We ran r2SCAN+rVV10 on MgPd5P4 in P2/m and found that its formation energy per atom is -0.41 eV atom⁻¹.